Calculated properties

With LAK, we obtain for ordered PbZr0.5Ti0.5O3 in No. 107 a cell volume per atom of 14.1 A^3/atom. In experiments on Ti0.5Hf0.5O2 (orthorhombic, Pbcn), the optical gap is 3.42 eV (film, as deposited, indirect allowed transition, XPS Hf:Ti 0.48:0.52, optical absorption). Calculations on Ga_Hf in ordered Ti0.5Hf0.5O2 in No. 216 (1 out of 4) with r2SCANh yield a calculated largest gap near E_F of 5.268 eV, a calculated highest occupied to lowest unoccupied eigenvalue gap of 0.000 eV and a maximum local spin moment of 0.141 Bohr magnetons. Calculations on a neutral Sn-on-Se antisite (site 4 of 4) in Pb4SnSe4Te in Cm (30-atom cell, from the pure elements) with GGA-PBEsol yield a formation energy of 2.12 eV. Calculations on a (10-11) slab of tantalum vanadium nitride (Ta2VN3) in No. 189 (4.8 Å thick film) with GGA-PBE yield an electron affinity of 3.91 eV. With GGA-PBEsol, we obtain for TaVP2 in Imm2 an isotropic shear modulus μ (Hill approximation) of 118.9 GPa and a Hill-averaged Young's modulus of 298.4 GPa. Calculations on a neutral Mo-on-P antisite (site 4 of 5) in TaWMo3P5 in P3m1 (30-atom cell, from the pure elements) with GGA-PBE (remark: doubtful: it includes the strain energy of another functional's geometry) yield a formation energy of 5.09 eV. With GGA-PBEsol, we obtain for a thin film exposing the (100) face of potassium barium antimonide (K5Ba2Sb3) (approximately 9 Å thick, indexed in the ordered unit cell, with Rb on the outermost K sites) a mean nearest-neighbor separation of 3.503 Å, a distance between the outermost atomic planes of 6.674 Å and a nearest-neighbour separation between a substitutional atom and the host film of 3.637 Å. With r²SCAN, we obtain for a (110) slab of α-LiFeO2-type lithium indium oxide (6.1 Å thick film) a mean nearest-neighbor separation of 1.938 Å, a slab thickness between the outermost nuclei of 4.562 Å and a closest atom–atom distance of 1.872 Å. With r²SCAN, we obtain for the (11-20) surface of AuYS2 in P3m1 (8.8 Å film) an electron affinity of 3.38 eV. When SiO2 (amorphous) is measured, the electron affinity is 0.9 eV (300 K, approximate). Calculations on a (0001) slab of low quartz (silica) (9.1 Å thick film) with RPBE yield an electron affinity of 4.40 eV. Calculations on hafnium niobium carbide (Hf5NbC6) in No. 12 with BLYP (remark: doubtful: it includes the strain energy of another functional's geometry) yield an E_f of -1.00 eV/atom. With RPBE, we obtain for a sheet of WTeS in C2/m (2 layers) an electron affinity of 3.43 eV. Calculations on a (010) slab of indium gallium aluminum phosphide (InGaAlP3) in No. 8 (3.9 Å thick film) with DFT-LDA yield an electron affinity of 3.92 eV. With GGA-PBEsol, we obtain for Ir_Si^0 in iridium monosilicide in No. 198 (32-atom simulation cell, Ir-rich chemical potentials) (remark: doubtful) a formation energy of 1.58 eV. Calculations on Cs_K in parascandolaite (potassium magnesium fluoride) (1 out of 7) with PBE0@PBE yield a calculated largest gap near E_F of 10.35 eV and a calculated highest occupied to lowest unoccupied eigenvalue gap of 10.35 eV. Experimentally, Mn (α, I-43m) has a work function of 3.83 eV. Calculations on a (110) slab of manganese in No. 225 (8.7 Å thick film) with GGA-PBE (remark: doubtful) yield a work function φ of 4.34 eV. With GGA-PBE, we obtain for titanium vanadium carbide (TiVC2) in No. 166 a cell volume per atom of 9.6 A^3/atom. Calculations on a 2D sheet of ordered HfSSe0.5Te0.5 in No. 6 (1-layer slab) with rev-vdW-DF2 yield an E_f of -1.32 eV/atom. With HSEsol, we obtain for a (11-20) slab of GeS6SrTe in No. 149 (9.5 Å thick film) (remark: doubtful: the cells may differ in a second way, such as a distortion that only some of them made, so their differences needn't come from the stated change) a work function φ of 5.86 eV. With GGA-PBEsol, we obtain for C substituting for N (next to 1 Al and 3 In) in InAlN2 in R3m (1 in 14) (remark: doubtful: the moment doesn't fit the electron count, so bands are partly filled on this k-mesh) a net spin magnetic moment per cell of 0.798 Bohr magnetons and a maximum local spin moment of 0.171 Bohr magnetons. Calculations on As_S in a sheet of germanium monosulfide (1 out of 16) with GGA-PBEsol (remark: doubtful) yield a net spin magnetic moment per cell of 0.494 Bohr magnetons and a maximum local spin moment of 0.047 Bohr magnetons. With DFT-LDA, we obtain for a 2D sheet of tetradymite-type Sb2SeTe2 (1-layer slab) an E_vac − E_VBM of 5.15 eV. With GGA-PBE, we obtain for a (001) slab of Ni-Fe compound NiFe in No. 66 (6.2 Å thick film) a net spin moment of 1.73 μ_B/atom. With GGA-PBEsol, we obtain for N_O (3-fold site) in ordered Ba0.5Ca0.5TiO3 in No. 38 (1 out of 18) a substitutional energy of 5.22 eV.